Simulation summary

YRbO2 (No. 194), (0001) facet by band alignment in G0W0 (on r2SCAN's bands) → ionisation energy by G0W0 at the most stable face 3.01 eV, electron affinity by G0W0 -3.26 eV
AuPt3S4 (No. 65) by r2SCAN → net magnetic moment 0.0 μB/atom
IrOsSiP7 (No. 1) by r2SCAN → calculated least direct gap 1.57 eV
Ca2Mg (Fddd) by r2SCAN → net magnetic moment 0.0 μB/atom
AuBaH (No. 129), (1 0 2) facet by r2SCAN (remark: perhaps lowered by a distortion) → surface energy 0.4 J/m2
SnMgCuNaS4 (No. 82) by HSE06+D3 → net magnetic moment 0.0 μB/atom
Zr3AlGe2Si3 (Cmcm), (021) surface by r2SCAN → work function 4.3 eV
Ti9N10 (No. 65) by r2SCAN → net magnetic moment 0.0 μB/atom